Calculated properties

| crystal | case | method | remark | result |
|---|---|---|---|---|
| bare a-InGaZnO4 surface | surface Ga atom (bonded to 4 O, and to Cl of the adsorbate; 2.1 Å below the adsorbate-free surface's top heavy atom) beside intact adsorbed HfCl4, at a coverage of 0.86/nm² | PBEsol ΔSCF on r²SCAN+rVV10 geometries | its lab check passed, but had no case like this; one small patch, and a learned potential made the glass | Ga 2p3/2 BE shift from the substrate signal 0.55 eV |
| SiO2 (amorphous, Si-CH3 coverage 4.1 nm⁻²) | Ga atom (in a molecule with no bond to the surface; bonded to 3 C) of intact adsorbed GaEt3, at a coverage of 0.69/nm² | PBEsol ΔSCF on r²SCAN+rVV10 geometries | not checked against measurements; one small patch, and a learned potential made the glass | core-level Ga 2p3/2 binding-energy shift (relative to Ga bonded to 3 C in gaseous GaEt3) -1.55 eV |
| clean α-Al2O3(0001) | Ga atom (bonded to 3 C, and to O of the surface) of intact adsorbed GaEt3, at a coverage of 0.73/nm² | r²SCAN ΔSCF on r²SCAN+rVV10 geometries | not checked against measurements; at best metastable, as a reacted form is lower | core-level Ga 2p3/2 binding-energy shift (relative to Ga bonded to 3 C in gaseous GaEt3) -0.43 eV; initial-state part of the Ga 2p3/2 shift (relative to Ga bonded to 3 C in gaseous GaEt3) 0.47 eV; final-state (screening) part of the Ga 2p3/2 shift (relative to Ga bonded to 3 C in gaseous GaEt3) -0.90 eV |
| GaN(10-10), with one F on each top Ga and one H on each top N | surface Ga atom (bonded to 4 N; 2.5 Å below the surface's top heavy atom; one of 6 alike) | HSE06 ΔSCF on r²SCAN+rVV10 geometries | its lab check passed, but had no case like this | Ga 2p3/2 BE shift from the substrate signal 0.30 eV |
| hydroxylated β-Ga2O3(010) surface with 5.8 terminal and 5.8 bridging OH groups per nm² | Ga atom (in GaHO; bonded to O, and to 4 O of the surface) of the adsorbed product of the step (O)2GaEt* + H2O → (O)2Ga(OH)* + C2H6 (earlier: GaEt3 binds at O-H and loses Et as C2H6, then the grafted group loses Et as C2H6 to another O-H), at a coverage of 0.73/nm² | HSE06 ΔSCF on r²SCAN+rVV10 geometries | not checked against measurements; the product may have lower forms | core-level Ga 2p3/2 binding-energy shift (relative to Ga bonded to 3 C in gaseous GaEt3) -0.16 eV |
| pristine GaAs(110) | surface Ga atom (bonded to 3 As, and to Cl of the adsorbate; 0.3 Å below the adsorbate-free surface's top heavy atom) beside reacted HCl (split into Cl (on Ga) and H (on As)), at a coverage of 0.74/nm² | r²SCAN ΔSCF on r²SCAN+rVV10 geometries | its lab check passed, but had no case like this; other products may be lower | Ga 2p3/2 BE shift from the substrate signal -0.26 eV; Ga 2p3/2 CLS in the initial-state approximation, relative to the substrate peak -0.62 eV; relaxation contribution to the Ga 2p3/2 chemical shift with respect to the substrate peak 0.36 eV |
| Si(100)-(2×1), with one H on each dimer atom | Ga atom (in C2H6Ga; bonded to 2 C, and to Si of the surface) of the adsorbed product of the step Si-H* + GaMe3 → Si-GaMe2* + CH4, coverage 0.85 per nm² | r²SCAN ΔSCF on r²SCAN+rVV10 geometries | not checked against measurements; the product may have lower forms | Ga 2p3/2 XPS chemical shift vs. Ga bonded to 3 C in gas-phase TMGa -1.35 eV; initial-state part of the Ga 2p3/2 shift (relative to Ga bonded to 3 C in gaseous GaMe3) 0.84 eV; final-state (screening) part of the Ga 2p3/2 shift (relative to Ga bonded to 3 C in gaseous GaMe3) -2.19 eV |
| bare (0001)-oriented ruthenium surface | Ga atom (bonded to 3 C, and to 3 Ru of the surface) of intact adsorbed GaEt3, at a coverage of 0.99/nm² | PBEsol ΔSCF on r²SCAN+rVV10 geometries | not checked against measurements; at best metastable, as a reacted form is lower | core-level Ga 2p3/2 binding-energy shift (relative to Ga bonded to 3 C in gaseous GaEt3, after adding the adsorbate-free surface's work function) -1.57 eV |
| bare (110)-oriented molybdenum surface | Ga atom (bonded to 3 C, and to 3 Mo of the surface) of intact adsorbed GaMe3, at a coverage of 0.89/nm² | RPBE ΔSCF on r²SCAN+rVV10 geometries | not checked against measurements; at best metastable, as a reacted form is lower | core-level Ga 2p3/2 binding-energy shift (relative to Ga bonded to 3 C in gaseous GaMe3, after adding the adsorbate-free surface's work function) -2.43 eV |